## PdAlF6 [#12]
SevenNet-l3i5 (machine-learned potential) results
remark: doubtful: it includes the strain energy of another functional's geometry
E_f: -2.32 eV per atom

## Rb2CaPbO4 [P2/m]
SevenNet-l3i5 (machine-learned potential) results
E_f: -1.62 eV per atom

## Mg2Pd3Ga [#164]
DFT-LDA results
E_f: -0.74 eV per atom

## HfCo2Ag [#123]
BLYP results
E_f: -0.03 eV per atom